Simulation summary

## Ti$_2$Pd$_2$Au$_2$InAl (P$\bar{4}$m2)
DFT (PBEsol) results
D(E) averaged from about 0.4 eV below to about 0.4 eV above E$_F$: 0.601 states/eV per atom

## G-phase MnAl$_{12}$, Bi replacing Mn, substituted fraction x = 1/4
hybrid DFT (HSE06) results
D(E) averaged from about 0.4 eV below to about 0.4 eV above E$_F$: 0.312 states/eV per atom

## CaYIr$_4$ (F$\bar{4}$3m), neutral B in an interstitial position, supercell size: 24 atoms
r2SCAN+SOC results
D(E) averaged from about 0.4 eV below to about 0.4 eV above E$_F$: 0.686 states/eV per atom

## Hf$_2$NbCr$_2$C$_5$ (R3m), neutral Hf-on-Nb antisite defect, supercell size: 40 atoms
DFT (PBEsol) results
D(E) averaged from about 0.4 eV below to about 0.4 eV above E$_F$: 0.406 states/eV per atom
spin polarization P close to the Fermi level: 15.47 %
net magnetic moment of the simulation cell (spin only): 7.301 μ_B
max. atomic spin moment m$_s$: 1.405 μ_B

## Cs$_2$PdAuO$_4$ (Amm2), neutral interstitial Pd, supercell size: 32 atoms
DFT (r2SCAN) results
D(E) averaged from about 0.4 eV below to about 0.4 eV above E$_F$: 0.434 states/eV per atom

## rock-salt cerium mononitride, neutral Li in an interstitial position, supercell size: 32 atoms
DFT (r2SCAN) results
D(E) averaged from about 0.4 eV below to about 0.4 eV above E$_F$: 1.202 states/eV per atom

## CrNi$_3$Te$_4$ (P$\bar{4}$3m)
DFT (PBEsol) results
D(E) averaged from about 0.4 eV below to about 0.4 eV above E$_F$: 0.756 states/eV per atom
spin polarization P close to the Fermi level: -13.23 %
max. atomic spin moment m$_s$: 1.165 μ_B

## HfIn$_7$Bi$_8$ (C2), distant pair
r2SCAN-L results
D(E) averaged from about 0.4 eV below to about 0.4 eV above E$_F$: 0.475 states/eV per atom

## Pt$_3$S$_3$TeSe$_2$ (Cm)
HSE06+D3(BJ) results
D(E) averaged from about 0.4 eV below to about 0.4 eV above E$_F$: 0.140 states/eV per atom
energy of mixing ΔE$_{mix}$ (reference states: PtSSe and PtSTe, both in space group Cm): -4.059 meV atom⁻¹

## Ca$_2$IrPt$_3$Al$_4$ (C222)
r2SCAN+SOC results
D(E) averaged from about 0.4 eV below to about 0.4 eV above E$_F$: 0.378 states/eV per atom

## ZrTi$_2$NiSi$_4$ (Pm)
r2SCAN+rVV10 results
D(E) averaged from about 0.4 eV below to about 0.4 eV above E$_F$: 0.541 states/eV per atom

## InSn$_3$Se$_4$ (P4/mmm), neutral Se vacancy (next to 6 Sn), supercell size: 32 atoms
DFT (PBEsol) results
D(E) averaged from about 0.4 eV below to about 0.4 eV above E$_F$: 0.253 states/eV per atom

## NaCl-type scandium monoselenide
DFT (LDA) results
D(E) averaged from about 0.4 eV below to about 0.4 eV above E$_F$: 0.675 states/eV per atom

## NbSn2S3Se3 (P3m1), Cl substituting for Se (site 1 of 3), 1 in 12
r2SCAN+rVV10 results
remark: doubtful: the average over energy may be far from the value at the Fermi level itself, and can even change the other way
D(E) averaged from about 0.4 eV below to about 0.4 eV above E$_F$: 0.205 states/eV per atom

## Fe$_7$Co (Pmmm), Al replacing Co, substituted fraction x = 1/4
DFT (PBEsol) results
D(E) averaged from about 0.4 eV below to about 0.4 eV above E$_F$: 0.881 states/eV per atom
spin polarization P close to the Fermi level: 19.70 %
net magnetic moment of the simulation cell (spin only): 66.97 μ_B
max. atomic spin moment m$_s$: 2.397 μ_B

## Pd$_7$Te (Fm$\bar{3}$m), neutral Pd-on-Te antisite defect, supercell size: 32 atoms
HSE12s results
D(E) averaged from about 0.4 eV below to about 0.4 eV above E$_F$: 1.025 states/eV per atom

## BaSrSnGe (C2)
DFT (PBEsol) results
D(E) averaged from about 0.4 eV below to about 0.4 eV above E$_F$: 0.439 states/eV per atom

## Hf3AlN (Cmcm), Ca substituting for Hf (14-fold site), 5.56% Ca
LAK results
D(E) averaged from about 0.4 eV below to about 0.4 eV above E$_F$: 0.445 states/eV per atom

## HfTiSe$_3$Te (P2$_1$/m), neutral Cu in an interstitial position, supercell size: 24 atoms
DFT (r2SCAN) results
D(E) averaged from about 0.4 eV below to about 0.4 eV above E$_F$: 0.414 states/eV per atom

## TiNb$_4$WC$_4$ (P$\bar{1}$), neutral Nb vacancy (site 2 of 2), supercell size: 30 atoms
hybrid DFT (HSE06) results
D(E) averaged from about 0.4 eV below to about 0.4 eV above E$_F$: 0.288 states/eV per atom

## WMo$_3$P$_6$As$_2$ (Cm), neutral W-on-As antisite defect (next to 3 Mo and 1 P), supercell size: 36 atoms
DFT (PBEsol) results
D(E) averaged from about 0.4 eV below to about 0.4 eV above E$_F$: 0.281 states/eV per atom

## C15 TaV$_2$, Hf replacing Ta, substituted fraction x = 1/8
DFT (r2SCAN) results
D(E) averaged from about 0.4 eV below to about 0.4 eV above E$_F$: 1.460 states/eV per atom

## YZr$_2$Pd$_9$ (P4/mmm)
optB88-vdW results
D(E) averaged from about 0.4 eV below to about 0.4 eV above E$_F$: 0.143 states/eV per atom

## YAg$_5$Al$_7$ (C2), Ge replacing Al (next to 6 Ag, 7 Al and 1 Y), substituted fraction x = 1/14
r2SCAN+SOC results
D(E) averaged from about 0.4 eV below to about 0.4 eV above E$_F$: 0.240 states/eV per atom

## TaPtCu$_4$ (F$\bar{4}$3m)
DFT (PBEsol) results
D(E) averaged from about 0.4 eV below to about 0.4 eV above E$_F$: 0.440 states/eV per atom

## Yb2CoNi3Si4 (C222)
r2SCAN+SOC results
remark: 4f moments left out
D(E) averaged from about 0.4 eV below to about 0.4 eV above E$_F$: 0.523 states/eV per atom
max. atomic spin moment m$_s$: 0.820 μ_B
maximum absolute local orbital moment: 0.031 μ_B

## TaPd (P4/nmm), Lu replacing Pd, substituted fraction x = 1/16
DFT (PBEsol) results
D(E) averaged from about 0.4 eV below to about 0.4 eV above E$_F$: 0.712 states/eV per atom

## TaPtS$_2$Se$_2$ (P3m1)
DFT (r2SCAN) results
D(E) averaged from about 0.4 eV below to about 0.4 eV above E$_F$: 0.291 states/eV per atom

## Pt$_2$Al$_3$ (P$\bar{3}$m1), Ru replacing Pt, substituted fraction x = 1/18
hybrid DFT (HSE06) results
D(E) averaged from about 0.4 eV below to about 0.4 eV above E$_F$: 0.184 states/eV per atom

## CoPtCu5 (Cm)
DFT (PBEsol) results
D(E) averaged from about 0.4 eV below to about 0.4 eV above E$_F$: 0.555 states/eV per atom
spin polarization P close to the Fermi level: -37.07 %
max. atomic spin moment m$_s$: 1.603 μ_B

## Zr$_5$Sb$_3$ (P6$_3$/mcm), neutral Zr vacancy (5-fold site), supercell size: 32 atoms
DFT (PBEsol) results
D(E) averaged from about 0.4 eV below to about 0.4 eV above E$_F$: 0.746 states/eV per atom

## La$_8$PtAu$_2$ (C2/m)
r2SCAN+D3(BJ) results
D(E) averaged from about 0.4 eV below to about 0.4 eV above E$_F$: 0.957 states/eV per atom